Simulation summary

DFT-r2SCAN gives Cu2Cd2SSe3 (Cmmm) a density of 6.547 g/cm³, a mean distance to the nearest neighbour of 2.658 Å, a lattice constant a of 7.685 Å, a lattice constant b of 10.70 Å, a lattice constant c of 3.829 Å and a mean distance from the Cd site to its 6 nearest neighbours of 2.701 Å.
DFT-HSE06 predicts that tetragonal BAs (P4₂/mnm) has a density of 4.963 g/cm³, a mean distance to the nearest neighbour of 2.047 Å, a lattice constant a of 5.840 Å, a lattice constant c of 3.364 Å and a mean distance from the As site to its 4 nearest neighbours of 2.071 Å. Experiment gives BAs (zincblende, F-43m) a density of 5.22 g/cm³ (300 K).
DFT-PBEsol gives orthorhombic PtTbC₂ (Amm2) a density of 11.58 g/cm³, a mean distance to the nearest neighbour of 1.883 Å, a lattice constant a of 3.593 Å, a lattice constant b of 4.692 Å, a lattice constant c of 6.431 Å and a mean distance from the Pt site to its 4 nearest neighbours of 2.085 Å.
DFT-PBEsol predicts that ZnSiO3 (Amm2) has a density of 3.598 g/cm³, a mean distance to the nearest neighbour of 1.706 Å, a lattice constant a of 2.890 Å, a lattice constant b of 5.430 Å, a lattice constant c of 8.321 Å and a mean distance from the Si site to its 4 nearest neighbours of 1.659 Å. As measured, ZnSiO3 (amorphous) has a density of 3.86 g/cm³ (glass).
DFT-PBEsol predicts that monoclinic Cu₂GeO₃ (Cm) has a density of 6.074 g/cm³, a mean distance to the nearest neighbour of 1.841 Å, a lattice constant a of 5.398 Å, a lattice constant b of 9.939 Å, a lattice constant c of 5.299 Å and a β of the conventional cell of 107.6 °.
DFT-r2SCAN gives orthorhombic PtLa₄SeS₂ (Imma) (Imma order with 62% unlike pairs) a density of 6.839 g/cm³, a mean distance to the nearest neighbour of 2.964 Å, a lattice constant a of 8.358 Å, a lattice constant b of 12.17 Å and a lattice constant c of 8.531 Å.
DFT-PBEsol gives tetragonal CuInTlCl₂Br₂ (I4mm) a density of 5.785 g/cm³ and a mean distance to the nearest neighbour of 2.656 Å.
DFT-r2SCAN predicts that rhombohedral SbB₄P₅ (R3m) has a density of 3.750 g/cm³, a mean distance to the nearest neighbour of 2.014 Å, a lattice constant a of 3.189 Å, a lattice constant c of 48.24 Å and a mean distance from the Sb site to its 4 nearest neighbours of 3.042 Å.
DFT-r2SCAN predicts that orthorhombic W₅NbAl₂ (Cmmm) has a density of 13.95 g/cm³, a mean distance to the nearest neighbour of 2.716 Å, a lattice constant a of 6.615 Å, a lattice constant b of 13.01 Å, a lattice constant c of 5.898 Å and a mean distance from the Al site to its 8 nearest neighbours of 2.730 Å.
DFT-r2SCAN gives CuGa2Te4 (C2) a density of 5.779 g/cm³ and a mean distance to the nearest neighbour of 2.579 Å.
DFT-HSE06 gives NaBi2TaO6 (R3) (R3 order with 29% unlike pairs) a density of 8.221 g/cm³, a mean distance to the nearest neighbour of 2.107 Å, a lattice constant a of 5.837 Å and a lattice constant c of 29.49 Å.
DFT-r2SCAN predicts that trigonal Al₅CuIrMo (P3m1) has a density of 6.682 g/cm³, a mean distance to the nearest neighbour of 2.530 Å, a lattice constant a of 4.201 Å, a lattice constant c of 7.911 Å and a mean distance from the Mo site to its 14 nearest neighbours of 2.823 Å.
r²SCAN+rVV10 gives rhombohedral Mo₃Se₄ (R3̄m) (remark: not the ground state) a density of 6.759 g/cm³, a mean distance to the nearest neighbour of 2.582 Å, a lattice constant a of 3.729 Å, a lattice constant c of 36.95 Å and a mean distance from the Mo site to its 6 nearest neighbours of 2.660 Å. In the lab, Mo3Se4 (R-3) shows a density of 6.8 g/cm³ (X-ray density from lattice parameters).
DFT-HSE06 gives NaCl-type GaN (+1.5% biaxial strain in the (110) plane) a density of 7.285 g/cm³, a mean distance to the nearest neighbour of 2.114 Å, a shortest distance from Ga to its first shell of neighbours of 2.114 Å, a longest distance from Ga to its first shell of neighbours of 2.136 Å and a strain normal to the (110) plane of -0.622 %. Experimentally, unstrained GaN (hexagonal, P63mc) has a density of 6.108 g/cm³.
DFT-r2SCAN predicts that monoclinic NiPtRu₄ (Cm) (Cm order with 38% unlike pairs) has a density of 13.62 g/cm³, a mean distance to the nearest neighbour of 2.590 Å, a lattice constant a of 10.81 Å, a lattice constant b of 8.522 Å, a lattice constant c of 7.095 Å and a β of the conventional cell of 100.9 °.
DFT-r2SCAN predicts that tetragonal Ni₉Fe₇ (I4/mmm) (remark: not the ground state; doubtful) has a density of 8.575 g/cm³, a mean distance to the nearest neighbour of 2.462 Å, a lattice constant a of 7.297 Å, a lattice constant c of 6.685 Å and a mean distance from the Ni site to its 12 nearest neighbours of 2.509 Å.
DFT-HSE06 predicts that trigonal MoLiRbO₄ (P31c) has a density of 3.244 g/cm³, a mean distance to the nearest neighbour of 1.950 Å, a lattice constant a of 5.580 Å, a lattice constant c of 9.583 Å and a mean distance from the Mo site to its 4 nearest neighbours of 1.757 Å.
DFT-r2SCAN predicts that monoclinic Ni₂Nb₃Si₃Ge (Cm) has a density of 7.194 g/cm³, a mean distance to the nearest neighbour of 2.329 Å, a lattice constant a of 9.541 Å, a lattice constant b of 3.834 Å, a lattice constant c of 7.487 Å and a β of the conventional cell of 111.2 °.
DFT-r2SCAN predicts that TiRh2Al5 (Cm) has a density of 5.442 g/cm³, a mean distance to the nearest neighbour of 2.551 Å, a lattice constant a of 18.35 Å, a lattice constant b of 2.949 Å, a lattice constant c of 4.388 Å and a β of the conventional cell of 92.67 °.
DFT-PBEsol gives tetragonal GaNi₆Mg (P4/mmm) a density of 8.189 g/cm³, a mean distance to the nearest neighbour of 2.488 Å, a lattice constant a of 3.571 Å, a lattice constant c of 7.094 Å and a mean distance from the Ni site to its 12 nearest neighbours of 2.520 Å.
r²SCAN+D3(BJ) predicts that tetragonal Ta₄Sn₄TeSe₃ (I4mm) has a density of 9.386 g/cm³, a mean distance to the nearest neighbour of 2.779 Å, a lattice constant a of 5.346 Å, a lattice constant c of 19.36 Å and a mean distance from the Sn site to its first shell of neighbours of 3.203 Å.
DFT-r2SCAN gives cubic Sn₄AgAu (Fd3̄m) a density of 8.498 g/cm³, a mean distance to the nearest neighbour of 2.912 Å and a lattice constant a of 13.46 Å.
DFT-PBEsol gives rhombohedral HfNbCN (R3m) a density of 10.97 g/cm³, a mean distance to the nearest neighbour of 2.228 Å, a lattice constant a of 3.164 Å, a lattice constant c of 15.58 Å and a mean distance from the Nb site to its 6 nearest neighbours of 2.234 Å.
DFT-r2SCAN gives rhombohedral AsAl₂CNO (R3̄m) a density of 4.157 g/cm³, a mean distance to the nearest neighbour of 1.966 Å, a lattice constant a of 3.228 Å, a lattice constant c of 45.38 Å and a mean distance from the As site to its 6 nearest neighbours of 2.285 Å.